Calculated properties

r2SCAN+rVV10 run on HfBCl (P-3m1), neutral V_Cl finished: formation energy of a vacancy of the most electronegative species = 3.77 eV, total magnetic moment difference (cell with one vacancy minus perfect cell) = 0.00 μB